Computed values

MgLaCuP2 (P3m1) by PET-MAD-S 1.6+D3(BJ) (machine-learned potential) -> lowest optical phonon at the zone centre (negative if imaginary) 99.70 cm⁻¹
rhombohedral gadolinium oxide fluoride by r²SCAN -> magnetic moment 2.33 μB/atom
ScGaAl2N4 (Cmmm), [100] axis strained by +2.4%, remaining dimensions unchanged by PBE0 -> computed band gap 4.03 eV
Cd5SSe3Te (I4mm) by HISS -> volume 23.5 Å³/atom
AgCNS (Pnnm), (001) plane strained biaxially by -0.75% by GGA-PBEsol -> lowest optical phonon at the zone centre (negative if imaginary) 17.83 cm⁻¹
CoHgC4N4Se3S (P1) by evGW0@r2SCAN -> computed band gap 3.52 eV
InBiO4 (P2/c), (001) plane strained biaxially by -1.5% by GGA-PBEsol -> energy relative to the unstrained cell 4.219 meV/atom, mean in-plane stress, positive in tension -3.521 GPa
InGaAl4N2As4 (Cm) by HSE (remark: doubtful: it includes the strain energy of another functional's geometry) -> energy of mixing from InAl2NAs2 and GaAl2NAs2 in the P3m1 structure -5.368 meV/atom